First-principles data

According to r2SCAN, an O atom (bonded to 1 In and 2 Ga; 2.95 Å from the defect) at an O vacancy (charge +2; the missing O was bonded to 2 Ga and 1 Zn; nearest metals Ga at 2.5 Å, Zn at 2.7 Å, Ga at 2.7 Å, Ga at 2.9 Å and Ga at 3.1 Å) in amorphous multicomponent oxide with In, Ga and Zn cations in a mole ratio of 1:2:1 (remark: such values missed their lab check; a learned potential made the glass) has a quadrupole coupling C_Q of ¹⁷O of 4.62 MHz and a field-gradient asymmetry η of 0.78.
According to optB88-vdW on rev-vdW-DF2 geometries, an ordered monolayer of the phosphonic acid C11H26NO3P (R-PO(OH)2 → RPO3H* + H*, R = 11-aminoundecyl, H* on a surface anion) on uncoated rutile-phase TiO2(110) (5.23 molecules per nm², 2 per cell) (remark: not checked against measurements; sensitive to the slab's thickness; not every molecule is bonded to the surface; protons moved, so the layer isn't quite the equation's product) has a reaction energy per molecule (from the uncoated surface and the gas, negative if favourable) of -3.38 eV.
According to transition-state theory on HSE06-D3(BJ)//r2SCAN+rVV10 with a ωB97M-V cluster correction, the reaction O-SiH2Me* + H2O → O-SiHMe(OH)* + H2 (co-reactant's ligand exchange; following O-H* + SiH3Me → O-SiH2Me* + H2; the grafted Si is bonded to one O of the surface) on α-cristobalite SiO2(101) surface with 4.9 single silanol groups/nm² (1.63 nm² cell) (remark: r2SCAN+rVV10 missed its lab check on barriers) has a log10 of the rate constant of crossing the barrier in s⁻¹ (from the adsorbed state, 300 °C) of -2.1 and a log10 of the rate constant of crossing the barrier in s⁻¹ (from the adsorbed state, 400 °C) of -0.4.
According to rev-vdW-DF2 on r2SCAN+rVV10 geometries, the reaction Si-N + HCl → Si-Cl + H-N of one molecule with one Si-N bond in amorphous Si4O5N2 network (at one 1.73 Å bond picked as typical, with the attacked Si bonded to 2 O and 2 N, and the leaving N to 3 Si at angles of 123° and 125° to the bond) (remark: not checked against measurements; a learned potential made the glass) has an energy of the molecule beside the bond before it reacts (relative to the free gas and the empty glass) of 0.49 eV.
At the r2SCAN level, an In atom (bonded to 5 O; to 4 O without the defect; 3.84 Å from the defect) at interstitial H (charge -1; as a hydroxyl; nearest metals Zn at 2.5 Å, Zn at 2.5 Å, Zn at 2.7 Å, Ga at 2.8 Å and In at 3.1 Å) in amorphous multicomponent oxide with In, Ga and Zn cations in a mole ratio of 1:1:2 (remark: not checked against measurements; a learned potential made the glass; it may ionize in a larger cell; metals trap two of the electrons, and in HSE06 such forms are almost never as stable as charge +1; includes a lasting rearrangement of the glass; without the cell's charged background, about 0.2 eV higher per unit of positive charge; with the core hole its sign may differ) shows an initial-state In 1s binding-energy shift (relative to its element's mean in the defect-free film) of 0.42 eV and an initial-state In 1s binding-energy shift (relative to the same atom without the defect) of -0.03 eV.
At the r2SCAN level, an O atom (bonded to 1 In and 3 Zn; to 4 Zn without the defect; 2.99 Å from the defect) at an O vacancy holding one H (charge -1; as H on metal; the missing O was bonded to 1 Ga and 3 Zn; nearest metals Ga at 1.8 Å, Zn at 1.9 Å, Zn at 2.5 Å, Zn at 2.9 Å and Zn at 3.3 Å) in amorphous multicomponent oxide with In, Ga and Zn cations in a mole ratio of 2:1:3 (remark: such values missed their lab check; a learned potential made the glass; it may ionize in a larger cell; metals trap two of the electrons, and in HSE06 such forms are almost never as stable as charge +1) shows a quadrupole coupling C_Q of ¹⁷O of -2.74 MHz and a field-gradient asymmetry η of 0.67.
According to harmonic transition-state theory on optB88-vdW//rev-vdW-DF2, adsorbed CH3 → adsorbed CH2 + adsorbed H on θ-CuAl2(101) with Al/Cu termination (remark: the same calculation in rev-vdW-DF2 missed its lab check on barriers) has a log10 of the forward rate constant in s⁻¹ (200 °C) of -1.6, a log10 of the forward rate constant in s⁻¹ (300 °C) of 0.8, a log10 of the forward rate constant in s⁻¹ (400 °C) of 2.5 and a log10 of the backward rate constant in s⁻¹ (300 °C, per site at unit coverages) of 6.0.
According to rev-vdW-DF2//r2SCAN+rVV10, CHF3 adsorbed on hydroxylated β-Ga2O3(010), with 5.8 terminal OH and 5.8 bridging OH per nm² (coverage 0.73 per nm², intact) (remark: not checked against measurements) has an adsorption energy (negative if bound) of -0.42 eV.